- Mg4Zn4TeSe7 (Pm): PBEsol atomic volume 25.0 A^3/atom
- rhombohedral Ga$_{2}$Al$_{2}$NP$_{3}$(11-20) surface (R3m, #160), thickness t = 7.3 Å: r²SCAN+D3(BJ) surface energy 0.76 J/m^2
- Al3PO7 (R3m), neutral O vacancy (4-fold site), 33-atom cell, from the pure elements: vdW-DF-C09 energy of formation 5.46 eV
- cubic Mg-Hf-Cu-Zn compound MgHfCuZn (F-43m, #216): MACE-MPA-0 (machine-learned potential) compression modulus 96 GPa
- AgAlO2 (P63/mmc), Ru substituting for Al, 1 in 8: BEEF-vdW calculated energy gap between occupied and unoccupied states 0.000 eV
- ScZrRh2 (Fm-3m), (110) surface, 6.8 Å film: PBEsol surface energy 1.70 J/m^2
- SnPo (F-43m), (110) surface, 7.6 Å film: PBEsol surface energy 0.15 J/m^2
- monoclinic Na$_{5}$GaGe$_{2}$ (sodium gallium germanide) (P2$_{1}$/m, #11), neutral $\mathrm{v_{Na}}$ (13-fold site), relative to the pure elements, supercell of 32 atoms: SevenNet-0+D3(BJ) (machine-learned potential) energy of formation 1.05 eV
- orthorhombic CsRbPdSe$_{2}$ (cesium rubidium palladium selenide) (Imm2, #44), (100) surface plane, thickness t = 7.6 Å: HSE06 calculated band gap E$_{g}$ 0.95 eV
- SnSi5 (Cmc21), neutral Si-on-Sn antisite, 36-atom cell, Si-rich: LDA (remark: doubtful: it includes the strain energy of another functional's geometry) energy of formation 0.93 eV
- tetragonal Y-Ti-Co compound YTi$_{2}$Co$_{3}$(110) surface (P4/mmm, #123), thickness t = 8.4 Å: r2SCAN WF 3.69 eV
- V2OH2F2 (C2/c): r2SCAN E$_{f}$ -1.80 eV/atom